At the r2SCAN+rVV10 level, C$_7$H$_4$N$_2$O$_2$Se [No. 4] shows an electron band mass of 13.00 m₀.
At the DFT (r2SCAN) level, BaB$_4$O$_6$F$_2$ [No. 14] shows an electron band mass of 0.64 m₀.
At the r2SCAN+rVV10 level, K2PuBr2Cl4 [C2/m] shows an electron band mass of 26.00 m₀.
At the r2SCAN+rVV10 level, In$_2$Zn$_3$F$_8$ [No. 12] shows an electron band mass of 0.76 m₀.
At the DFT (r2SCAN) level, perovskite RhLaO$_3$ shows an electron band mass of 2.20 m₀.
At the DFT (r2SCAN) level, PdSrF$_6$ [No. 148] shows an electron band mass of 5.90 m₀.
According to r2SCAN+U, Ti3GeO7 [P21/m] has an electron band mass of 2.10 m₀.
At the r2SCAN+rVV10 level, AgRb$_2$PS$_4$ [No. 2] shows an electron band mass of 1.00 m₀.
At the DFT (r2SCAN) level, HgCu$_2$SrBa$_2$O$_6$ [No. 123] shows an electron band mass of 0.88 m₀.
According to r2SCAN+rVV10, AgBiGe2Se6 [C2/c] has an electron band mass of 0.36 m₀.
At the r2SCAN+U level, FeSr$_2$Ge$_2$O$_7$ [No. 18] shows an electron band mass of 0.45 m₀.
According to DFT (r2SCAN), Mg$_2$AgRbF$_6$ [No. 123] has an electron band mass of 0.68 m₀.
According to r2SCAN+rVV10, HAsTeO5 [P21/c] has an electron band mass of 0.85 m₀.
At the DFT (r2SCAN) level, LiRhS$_2$O$_8$ [No. 12] shows an electron band mass of 1.90 m₀.
At the DFT (r2SCAN) level, EuRb$_3$Si$_2$O$_7$ [No. 194] shows an electron band mass of 9.50 m₀.
At the DFT (r2SCAN) level, SnMgCu$_2$Se$_4$ [No. 121] shows an electron band mass of 0.09 m₀.
According to DFT (r2SCAN), PaRaO$_3$ [No. 62] has an electron band mass of 0.37 m₀.
According to DFT (r2SCAN), RhAgCaF$_6$ [No. 102] has an electron band mass of 7.00 m₀.
At the r2SCAN+rVV10 level, CuAu-ordered AlCuSe$_2$ shows an electron band mass of 0.23 m₀.
According to r2SCAN+rVV10, C$_{12}$H$_{20}$MgN$_2$ [No. 2] has an electron band mass of 7.80 m₀.
According to DFT (r2SCAN), Bi$_4$CsF$_{13}$ [No. 82] has an electron band mass of 2.00 m₀.
At the r2SCAN+rVV10 level, FrIBr6 [C2/m] shows an electron band mass of 0.39 m₀.
At the r2SCAN+rVV10 level, LiK$_2$AsS$_4$ [No. 70] shows an electron band mass of 1.70 m₀.
According to r2SCAN+rVV10, ordered Rb$_{1.5}$K$_{0.5}$TlBr$_3$ [No. 12] has an electron band mass of 0.59 m₀.
At the hybrid DFT (HSE06) level, FeSb$_2$O$_6$ [No. 136] shows an electron band mass of 0.30 m₀.
At the r2SCAN+rVV10 level, Sr5MnS6 [C2/m] shows an electron band mass of 0.53 m₀.
At the r2SCAN+rVV10 level, C$_{26}$H$_{37}$ClO$_6$SSi [No. 1] shows an electron band mass of 34.00 m₀.
At the r2SCAN+rVV10 level, CuC$_5$N$_2$H$_5$I [No. 2] shows an electron band mass of 3.00 m₀.
According to DFT (r2SCAN), RhBa$_2$OF$_6$ [No. 9] has an electron band mass of 1.40 m₀.
At the r2SCAN+rVV10 level, Rb$_4$HI$_2$Cl [No. 10] shows an electron band mass of 0.99 m₀.
According to DFT (r2SCAN), CrCmO$_4$Cl [No. 12] has an electron band mass of 3.10 m₀.
At the DFT (r2SCAN) level, Mg2InCr3S8 [R-3m] shows an electron band mass of 1.20 m₀.